First-principles data

PBEsol predicts that Sn3GeTe4 (R3m) has a lattice constant a of 8.783 Å and a lattice constant c of 10.85 Å.